Simulation summary

When the reactant complex (RC) for the ligand-exchange reaction GaH2F + AlH3 → GaH3 + AlH2F in the gas phase (calculated as a singlet) is calculated with ωB97X-D3(BJ), the d(Ga–F) for the bond broken by the reaction is 1.76 Å, the Mayer bond order of the Ga–F bond broken in the reaction is 0.95, the d(Al–H) for the bond broken by the reaction is 1.75 Å, the Mayer bond order of the Al–H bond broken in the reaction is 0.47, the Ga–H separation for the bond created by the reaction is 1.73 Å and the bond order (Mayer) of the Ga–H bond formed on going from reactants to products is 0.47. When an intermediate of the gas-phase ligand exchange TaF5 + Ga(CH3)3 → Ta(CH3)F4 + Ga(CH3)2F (singlet, with both the old and the new bonds) is calculated with ωB97X-D3(BJ), the Ga–F separation for the bond created by the reaction is 2.02 Å and the bond order (Mayer) of the Ga–F bond formed on going from reactants to products is 0.34. When the gas-phase protolysis GaH2F + H2 → GaH3 + HF is calculated with ωB97X-D3(BJ), the length of the reacting Ga–F bond in the first reactant is 1.76 Å, the Ga-F Mayer BO (reacting bond, reactant 1) is 0.95, the atomic charge of Ga in the first reactant from Hirshfeld population analysis is 0.54 e, the length of the H-H bond of the second reactant that undergoes reaction is 0.76 Å and the Mayer bond order of the reacting H–H bond in the second reactant is 1.00. When the gas-phase formation of Ga(PH2)F2 and HF from GaF3 and PH3 by protonolysis is calculated with ωB97X-D3(BJ), the length of the reacting Ga–F bond in the first reactant is 1.73 Å, the Ga-F Mayer BO (reacting bond, reactant 1) is 1.06, the atomic charge of Ga in the first reactant from Hirshfeld population analysis is 0.83 e, the length of the reacting H–P bond in the second reactant is 1.42 Å and the Mayer bond order of the reacting H-P bond in the second reactant is 0.98. When the transition state of the gas-phase ligand exchange RhF6 + Ga(CH3)3 → Rh(CH3)F5 + Ga(CH3)2F (quartet path, step 1 of 2) is calculated with ωB97X-D3(BJ), the Ga–F separation for the bond created by the reaction is 2.03 Å and the bond order (Mayer) of the Ga–F bond formed on going from reactants to products is 0.33.